Computed values

With MACE-MPA-0+D3(BJ) (machine-learned potential), we obtain for orthorhombic Ga₂In₃P₃As₂ [Imm2] (+2% equibiaxial strain in (001), other strain components zero) a strain energy of 8.728 meV atom⁻¹ and an average in-plane normal stress (+ tensile, − compressive) of 2.693 GPa.
Calculations on Mg2SnS3O [Cm] (+3.6% shear strain between [001] and [010]) with PET-OMAD-S (machine-learned potential) yield a strain energy of 1.505 meV atom⁻¹ and a σ_shear of 0.623 GPa.
With Tersoff (force field), we obtain for trigonal Si₅C [P3m1] (+1.6% equibiaxial strain in (0001), other strain components zero) a strain energy of 6.789 meV atom⁻¹ and an average in-plane normal stress (+ tensile, − compressive) of 4.023 GPa.
Calculations on ScGaAl2N4 [Cm] (-1% uniaxial strain along [001]) with r²SCAN yield a strain energy of 0.850 meV atom⁻¹ and a σ_uniaxial (tensile > 0) of -2.221 GPa.
With MS-PBEl, we obtain for orthorhombic TiLi₂K₂Se₄ [C222] (+2.25% [100]/[001] shear strain) a strain energy of 0.614 meV atom⁻¹ and a σ_shear of 0.287 GPa.
Calculations on SnSi4Ge2C [Cm] (-1.5% biaxial strain in the (001) plane) with GFN1-xTB (tight binding) yield a strain energy of 3.702 meV atom⁻¹ and an average in-plane normal stress (+ tensile, − compressive) of -1.516 GPa.
With LDA, we obtain for B6P2AsSb3 [P3m1] (-1.6% biaxial strain in the (10-10) plane) a strain energy of 8.048 meV atom⁻¹ and an average in-plane normal stress (+ tensile, − compressive) of -5.617 GPa.
With LDA, we obtain for epsilon-InSe [P6̄m2] ([112̄0] axis strained uniaxially by +1%) a strain energy of 0.481 meV atom⁻¹ and a σ_uniaxial (tensile > 0) of 0.564 GPa.
With vdW-DF-cx, we obtain for rocksalt PbSe (+1% (110) biaxial strain) a strain energy of 1.800 meV atom⁻¹ and an average in-plane normal stress (+ tensile, − compressive) of 0.952 GPa.
Calculations on tetragonal Li₆S₂Se [I4/mmm] (-1.5% (001) biaxial strain) with r²SCAN yield a strain energy of 2.133 meV atom⁻¹ and an average in-plane normal stress (+ tensile, − compressive) of -1.439 GPa.
With r²SCAN, we obtain for wurtzite CdTe [P63mc] (+0.75% biaxial strain in the (11-20) plane) a strain energy of 0.581 meV atom⁻¹ and an average in-plane normal stress (+ tensile, − compressive) of 0.466 GPa.
With r²SCAN, we obtain for Ga2AlP2As [Cm] (+0.8% uniaxial strain along [100]) a strain energy of 0.572 meV atom⁻¹ and a σ_uniaxial (tensile > 0) of 1.084 GPa.